Computed values

W4SSe6Te in P3m1 / r2SCAN+D3(BJ) / computed largest spacing between adjacent energy levels near the Fermi level 0.719 eV / computed ε(lowest unoccupied) − ε(highest occupied) 0.719 eV
orthorhombic perovskite BaTiO$_{3}$, As replacing O (next to 2 Ti), sublattice concentration 1/24 / DD-r2SCANH / computed largest spacing between adjacent energy levels near the Fermi level 1.702 eV / computed ε(lowest unoccupied) − ε(highest occupied) 1.702 eV / total spin magnetic moment of the cell 1 μB / highest spin magnetic moment among all atomic sites 0.425 μB; vs experiment: undoped BaTiO3 (tetragonal, P4mm): band gap = 3.2 eV
Ge$_{7}$S$_{2}$SeTe$_{4}$ in Cm / HISS / computed largest spacing between adjacent energy levels near the Fermi level 0.391 eV / computed ε(lowest unoccupied) − ε(highest occupied) 0.391 eV
Cs$_{2}$PdH$_{2}$ in I4/mmm, Rb replacing Cs, sublattice concentration 1/10 / B3LYP / computed largest spacing between adjacent energy levels near the Fermi level 2.417 eV / computed ε(lowest unoccupied) − ε(highest occupied) 2.417 eV